Simulation summary

We ran r²SCAN+rVV10 on amorphous Zr67Al33 oxide (remark: a learned potential made the glass) and found that its density ρ is 4.855 g/cm³, its Young's modulus (Y) is 139 GPa, its average cation coordination is 5.89, its average bond length d_avg is 2.050 Å and its formation energy is -3.51 eV/atom.
We ran r2SCAN meta-GGA on Fe₀.₈₂B₀.₀₈P₀.₁ metallic glass (remark: a learned potential made the glass) and found that its density ρ is 7.235 g/cm³, its mean coordination number (MCN) is 12.2, its average bond length d_avg is 2.538 Å and its formation energy is -0.0241 eV/atom.
When a-Zr₀.₄₄La₀.₂₂Si₀.₂Hf₀.₁₄O₁.₈₉ is calculated with r²SCAN+rVV10 (remark: a learned potential made the glass), the density ρ is 5.673 g/cm³, the Young's modulus (Y) is 101 GPa, the average cation coordination is 6.06, the average bond length d_avg is 2.158 Å and the formation energy is -3.56 eV/atom.
When Fe₀.₇₂Co₀.₁₈P₀.₁ metallic glass is calculated with r2SCAN meta-GGA (remark: a learned potential made the glass), the density ρ is 7.567 g/cm³, the mean coordination number (MCN) is 12.5, the average bond length d_avg is 2.567 Å and the formation energy is -0.0164 eV/atom.
We ran r²SCAN+rVV10 on a-Hf₀.₄₆Al₀.₃₇Nb₀.₁₇O₁.₉ (remark: a learned potential made the glass) and found that its density ρ is 6.661 g/cm³, its Young's modulus (Y) is 143 GPa, its average cation coordination is 5.71, its average bond length d_avg is 1.998 Å and its formation energy is -3.38 eV/atom.
We ran r²SCAN+rVV10 on amorphous Zr76Si24 oxide (remark: a learned potential made the glass) and found that its density ρ is 4.631 g/cm³, its Young's modulus (Y) is 115 GPa, its average cation coordination is 5.73, its average bond length d_avg is 2.039 Å and its formation energy is -3.47 eV/atom.
When amorphous Ge63Zr30Bi7 oxide is calculated with r²SCAN+rVV10 (remark: a learned potential made the glass), the density ρ is 4.759 g/cm³, the Young's modulus (Y) is 77.2 GPa, the average cation coordination is 4.92, the average bond length d_avg is 1.943 Å and the formation energy is -2.27 eV/atom.
We ran r²SCAN+rVV10 on a-Ge₀.₂₈As₀.₂₁Se₀.₅₁ (remark: a learned potential made the glass) and found that its density ρ is 4.467 g/cm³, its Young's modulus (Y) is 22.2 GPa, its mean coordination number (MCN) is 2.76, its average bond length d_avg is 2.422 Å and its formation energy is -0.115 eV/atom.
When amorphous Sn70Ga18Hf12 oxide is calculated with r²SCAN+rVV10 (remark: a learned potential made the glass), the density ρ is 6.862 g/cm³, the Young's modulus (Y) is 130 GPa, the average cation coordination is 5.84, the average bond length d_avg is 2.052 Å and the formation energy is -2.02 eV/atom.
When a-Y₀.₅₄Hf₀.₄₆O₁.₇₃ is calculated with r²SCAN+rVV10 (remark: a learned potential made the glass), the density ρ is 7.080 g/cm³, the Young's modulus (Y) is 129 GPa, the average cation coordination is 6.36, the average bond length d_avg is 2.207 Å and the formation energy is -3.81 eV/atom.
We ran r²SCAN+rVV10 on amorphous Ga62Zn38 oxide (remark: a learned potential made the glass) and found that its density ρ is 5.229 g/cm³, its Young's modulus (Y) is 94.9 GPa, its average cation coordination is 4.35, its average bond length d_avg is 1.917 Å and its formation energy is -1.85 eV/atom.
We ran r²SCAN+rVV10 on a-Ge₀.₃₄As₀.₁₄Se₀.₂₃S₀.₂₉ (remark: a learned potential made the glass) and found that its density ρ is 3.948 g/cm³, its Young's modulus (Y) is 24.6 GPa, its mean coordination number (MCN) is 2.78, its average bond length d_avg is 2.357 Å and its formation energy is -0.156 eV/atom.